DFT results

BaCaSn [Pnma]; r2SCANh; formation energy per atom: -0.8 eV atom⁻¹